Ti substituting for Ru at the Σ3 (111)[1-10] symmetric tilt grain boundary in CsCl-type RuAl, 1.62 solute atoms per nm² | DFT (r2SCAN) | shortest titanium-ruthenium distance 2.27 Å | shortest titanium-aluminum distance 2.65 Å | Bader charge of the Ti solute 1.18 e | change in grain boundary normal expansion with respect to the clean boundary 0.02 Å
indium at the Σ5 (310)[001] symmetric tilt grain boundary in fcc copper, 1 solute atom per 0.81 nm² | DFT (r2SCAN) (remark: only its sign was checked against measurements) | ΔW$_{sep}$ per solute atom (Rice-Wang), as-cleaved solute site, negative for embrittlement -0.14 eV | ΔW$_{sep}$ (solute at its as-cleaved surface site) -0.03 J m-2
gaseous CClBr2I, name: dibromochloroiodomethane | ωB97M-V//ωB97X-D3(BJ) | vertical IP 9.65 eV
wurtzite GaN with B on 8.33% of the cation sites, stress-free, one quasi-random Ga44B4N48 cell | DFT (LDA) (remark: not checked against measurements) | ε$_{11}$^S (static, ⊥ c) 9.83 | clamped static relative permittivity along the c axis 10.93
interstitial O in amorphous In-Ga oxide (In:Ga = 1:5), at a site where it rests at charge 0 as a peroxide ion, with O bonded to Ga at 1.89 Å, In at 2.19 Å, and O bonded to Ga at 1.92 Å, Ga at 1.99 Å, Fermi level at the conduction band minimum, against ½O2 | HSE06 (relaxed in HSE06) (remark: a learned potential made the glass; not checked against measurements, and a related check on crystals missed; one site in one model; a lower form of another sort isn't counted) | formation energy of the defect in the -1 charge state 0.07 eV
Co(0001) with adsorbed CH$_{3}$CH$_{2}$CH$_{2}$CH$_{3}$ | rev-vdW-DF2 (remark: this method missed its lab check on binding energies) | Gibbs free energy change on adsorption (harmonic) at 200 °C and 10 Pa 0.67 eV | Gibbs free energy change on adsorption (harmonic) at 300 °C and 10 Pa 0.89 eV | Gibbs free energy change on adsorption (harmonic) at 400 °C and 10 Pa 1.12 eV
Si, Mg at a substitutional site (MgSi), spin magnetic moments of 2 and 1 μB in charge states 0 and -1, respectively | DD-r2SCAN (remark: the spin is unsure) | mass-weighted atomic displacement between the relaxed 0 and -1 charge states 1.36 amu^½ Å | largest shift in atomic position between the relaxed 0 and -1 charge states 0.10 Å
clean Ru(0001), S atom (in C6H5S; bonded to C, and to 2 Ru of the surface) of reacted PhSH (split into C6H5S (on Ru) and H (on Ru)), adsorbed at a surface density of 0.99 × 10¹⁴ per cm² | RPBE ΔSCF on r2SCAN+rVV10 geometries (remark: its lab check passed, but had no case like this; other products may be lower) | binding energy of the S 2p3/2 photoemission line (zero at the Fermi level, calibrated using one measured line) 162.45 eV